DFT results

We ran DFT (PBEsol) on CuAsSe₄ in C2/c and found that its shortest Cu–X distance (X any atom) is 2.280 angstrom.

When CaCu₃Si₂ in C2/m is calculated with r2SCAN meta-GGA, the shortest Cu–X distance (X any atom) is 2.323 angstrom.